Simulation summary

Within MACE-MPA-0 (machine-learned potential), cubic NbCo (Pm-3m) is found to have a volume of 15 Å³ per atom.

Within PBE+rVV10L, monoclinic Ge₃Si₂C (Cm) is found to have a theoretical band gap of 0.0 eV.

tetragonal lithium aluminum oxide (P4₁2₁2) (-0.8% (001) biaxial strain) was studied in PBEsol (remark: without LO-TO splitting), where its top optical phonon equals 835 cm⁻¹.

hcp Ni (P63/mmc) was studied in CHGNet 0.3.0 (machine-learned potential) (remark: without LO-TO splitting), where its top optical phonon equals 290 cm⁻¹.

khatyrkite (Al₂Cu) was studied in PBEsol, where its density equals 4.492 g/cm³, its mean distance to the nearest neighbour equals 2.511 Å, its lattice constant a equals 5.997 Å, its lattice constant c equals 4.832 Å and its shortest distance from Cu to another atom equals 2.416 Å. Experimentally, it has a density of 4.34 g/cm³ (θ, tetragonal) and a = 6.063, c = 4.872 Å (CuAl2 type (tI12)).

trigonal Sn₃PtSe₈ (P-3m1) (-1% (0001) biaxial strain) was studied in rev-vdW-DF2, where its volume equals 25 Å³ per atom.

tetragonal GaAl₂PAs₂ (I-4m2) was studied in PBE, where its mean electron mass equals 0.12 electron masses.

tetragonal ordered Cd₀.₅Hg₀.₅S (P-4m2) (under uniaxial strain of -2% in the [110] direction) was studied in TPSS, where its theoretical band gap equals 0.4 eV.

orthorhombic ordered Ti₀.₂₅Hf₀.₇₅O₂ (Cmmm) was studied in PBEsol, where its density equals 8.320 g/cm³, its mean distance to the nearest neighbour equals 2.012 Å, its lattice constant a equals 6.719 Å, its lattice constant b equals 6.730 Å, its lattice constant c equals 6.279 Å and its mean distance from the Hf site to its 6 nearest neighbours equals 2.070 Å.

Within r2SCAN, ScCu3Se3 (R-3) (at 5 GPa) is found to have a theoretical band gap of 1.0 eV.

Si4GeSn3 (Cm) was studied in r2SCAN, where its lattice constant a equals 13.94 Å, its lattice constant b equals 4.138 Å, its lattice constant c equals 7.201 Å, its density equals 4.390 g/cm³, its mean distance to the nearest neighbour equals 2.498 Å and its β of the conventional cell equals 99.84 °.

Within PBEsol, SbNbS4 (I-4) is found to have a theoretical band gap of 0.5 eV.